Compound	Space group	System	Method	Remark	Result	expt.
trigonal DyCu2S2I	#164	-	DFT-r2SCAN	4f levels left out	calculated direct gap E_g^dir 1.78 eV	-
rhombohedral CaMg4O5 (calcium magnesium oxide)	#166	-	DFT-HSE06	-	E_form -2.8 eV atom⁻¹	-
tetragonal Sr2TiNbO6 (strontium titanium niobium oxide)	#87	-	r2SCAN, Reuss's bound at 300 K	-	r2SCAN-calculated K_Reuss at 300 K 172 GPa	-
CsSnSb	P63mc	-	r2SCAN+rVV10	-	net magnetization 0.0 Bohr magnetons per atom	-
orthorhombic Ag2S (silver(I) sulfide)	#19	-	DFT-r2SCAN	-	E_form -0.1 eV atom⁻¹	Ag2S (alpha orthorhombic, P21/c): formation enthalpy -32.59 kJ/mol
tetragonal Cs2SrPbF6 (cesium strontium lead fluoride)	#87	-	r2SCAN+rVV10	-	ΔE vs. competing phases 20 meV per atom	-
monoclinic AgTaOCl4	#12	-	r2SCAN, of the electrons alone, at long wavelengths	-	birefringence magnitude 0.276; index of refraction (n) 2.053	-
orthorhombic KTlP2Se6	#44	element: Tl	a learned potential, harmonic, on a structure that the potential relaxed and DFT didn't	-	lowest Γ-point optical phonon frequency from a machine-learned potential (negative if imaginary) -11 1/cm; highest zone-centre mode wavenumber from an ML force field neglecting LO/TO splitting 513 1/cm; lowest phonon frequency at cell-doubling wavevectors from a machine-learning potential (negative if imaginary) -22 1/cm; largest imaginary phonon frequency from a machine-learning potential (given as negative, 0 if none) -22 1/cm; phonon ω_max (MLIP) 526 1/cm	-
hexagonal BaNi2H6 (barium nickel hydride)	#191	-	DFT-r2SCAN	-	net magnetization 0.0 Bohr magnetons per atom	-
rocksalt barium selenide	#225	-	r2SCAN+rVV10	-	electron band mass 0.42 m0	-
rhombohedral BiSbSe2S	#160	-	r2SCAN+rVV10	-	crystallographic density D_x 6.38 g cm⁻³; ΔE vs. competing phases 18 meV per atom; cohesive energy 3.12 eV atom⁻¹	-
rhombohedral Li7F (lithium fluoride)	#166	-	r2SCAN+rVV10	-	net magnetization 0.0 Bohr magnetons per atom	-